{"compound": "CrB-type YSi", "space_group": "No. 63", "system": "-3% uniaxial strain parallel to [010]", "method": "CHGNet 0.3.0 (machine-learned potential)", "remark": "without LO-TO splitting", "highest optical phonon frequency at Γ [cm-1]": 237}
{"compound": "AcKSe2", "space_group": "No. 166", "system": "lattice fixed to that of AcTlSe2", "method": "DFT-r2SCAN", "static ε_r": 11}
{"compound": "Sr2SSe", "space_group": "No. 160", "method": "PBEsol+D3(BJ)", "energy difference ΔE with respect to the P4/mmm phase [meV per atom]": 76.33}
{"compound": "Ti3RuAl2", "space_group": "No. 123", "method": "MACE-MPA-0 (machine-learned potential)", "remark": "without LO-TO splitting", "highest optical phonon frequency at Γ [cm-1]": 302}
{"compound": "CeCoGe3", "space_group": "No. 107", "system": "+1% uniaxial strain parallel to [100]", "method": "DFT-r2SCAN", "lowest optical-branch frequency at the BZ center (negative for an imaginary mode) [cm-1]": 101.3}
{"compound": "beta-MoB", "method": "MACE-MPA-0 (machine-learned potential)", "remark": "without LO-TO splitting", "highest optical phonon frequency at Γ [cm-1]": 675}
{"compound": "ZrAgZn", "space_group": "No. 187", "method": "LDA+SOC", "computed E_g [eV]": 0.0}
{"compound": "Lu4TeS5", "space_group": "No. 6", "method": "DFT-PBEsol", "longitudinal sound speed in the polycrystalline material [km/s]": 3.466, "shear sound speed (polycrystalline) [km/s]": 1.878, "Debye temperature derived from elastic moduli [K]": 214.9}